Zr incorporated on the Y sublattice (Zr_Y) in cubic yttria in Ia-3, #206 (Y site with 6 O ligands, mean bond length 2.28 Å, net spin moment 0 μB when the charge is +1 and 1 μB when it is 0, metastable geometry at charge +1) was studied in r²SCAN (remark: from an extrapolated curve; such barriers missed their lab check, and real ones can be far lower), where its classical electron capture barrier at charge +1 from the configuration coordinate diagram equals 0.11 eV and its Marcus barrier for electron capture in charge state +1 equals 0.12 eV.
The reaction Mg-O + NH3 → Mg-NH2 + H-O of one molecule with one Mg-O bond in MgSiO3 in non-crystalline form (one representative site: d(Mg–O) = 2.09 Å, attacked Mg neighbors 5 O, leaving O neighbors 1 Si + 3 Mg, ∠Mg–O–X = 91°, 95°, 104° from this bond) was studied in r2SCAN on r2SCAN+rVV10 geometries (remark: not checked against measurements; a learned potential made the glass; other bonds change too; the search is unsure in glasses with a metal), where its ΔE(free molecule + empty glass → pre-reaction complex) equals 2.13 eV.